First-principles data

compound; symmetry; theory; remark; result
SmCsS2; P63/mmc, #194; r2SCAN+rVV10; 4f moments left out; total magnetic moment per atom 0.00 μ_B/atom
Pb2P2S6; P21/c, #14; r2SCAN; -; total magnetic moment per atom 0.00 μ_B/atom
BeB10C4; C2, #5; r2SCAN; -; total magnetic moment per atom 0.00 μ_B/atom
Fe4GeAs3Te4; P1, #1; r2SCAN; -; enthalpy of formation -0.06 eV atom⁻¹